{"formula": "ScAg8Al4", "sg": "I4/mmm", "xc": "DFT-r2SCAN", "mean net atomic charge of Sc from Bader analysis [e]": 1.62, "mean net atomic charge of Ag from Bader analysis [e]": -0.73, "mean net atomic charge of Al from Bader analysis [e]": 1.06}
{"formula": "Zr3FeCo8", "sg": "R3m", "xc": "DFT-r2SCAN", "mean net atomic charge of Zr from Bader analysis [e]": 1.46, "mean net atomic charge of Fe from Bader analysis [e]": 0.14, "mean net atomic charge of Co from Bader analysis [e]": -0.57}
{"formula": "RbLi7Ge8", "sg": "P63mc", "xc": "DFT-r2SCAN", "mean net atomic charge of Rb from Bader analysis [e]": 0.77, "mean net atomic charge of Li from Bader analysis [e]": 0.87, "mean net atomic charge of Ge from Bader analysis [e]": -0.86}
{"formula": "Hf8Si", "sg": "No. 139", "xc": "DFT-r2SCAN", "mean net atomic charge of Hf from Bader analysis [e]": 0.22, "mean net atomic charge of Si from Bader analysis [e]": -1.71}
{"formula": "MgPd2Sn", "sg": "Fm-3m", "xc": "DFT-r2SCAN", "mean net atomic charge of Mg from Bader analysis [e]": 1.62, "mean net atomic charge of Pd from Bader analysis [e]": -0.97, "mean net atomic charge of Sn from Bader analysis [e]": 0.32}
{"formula": "Cu2ZnSnS4", "sg": "No. 112", "xc": "DFT-r2SCAN", "mean net atomic charge of Cu from Bader analysis [e]": 0.54, "mean net atomic charge of Zn from Bader analysis [e]": 0.95, "mean net atomic charge of Sn from Bader analysis [e]": 1.53, "mean net atomic charge of S from Bader analysis [e]": -0.89}
{"formula": "TiTaMo", "sg": "No. 63", "xc": "DFT-r2SCAN", "mean net atomic charge of Ti from Bader analysis [e]": 0.86, "mean net atomic charge of Ta from Bader analysis [e]": 0.18, "mean net atomic charge of Mo from Bader analysis [e]": -1.04}
{"formula": "Ag6TiCl12", "sg": "No. 148", "xc": "r²SCAN+rVV10", "mean net atomic charge of Ag from Bader analysis [e]": 0.73, "mean net atomic charge of Ti from Bader analysis [e]": 2.08, "mean net atomic charge of Cl from Bader analysis [e]": -0.54}